First-principles data

| Crystal | Space group | System | Theory | Remark | Substitution energy E_sub [eV] |
|---|---|---|---|---|---|
| cubic Laves phase HfZn2 | - | vanadium atom occupying a Hf lattice site, 1 out of 8 | DFT-PBEsol | doubtful | 0.5 |
| Cs2YAgCl6 | Fm-3m | Zn_Ag center, 1 out of 4 | DFT-PBEsol | doubtful | 0.7 |
| InSb | P3m1 | Zn_In center, 1 out of 18 | r²SCAN+D3(BJ) | doubtful: it includes the strain energy of another functional's geometry | 0.5 |
| GeSi3O8 | Cmmm | F_O center (site 3 of 3), 1 out of 32 | DFT-PBEsol | - | 2.9 |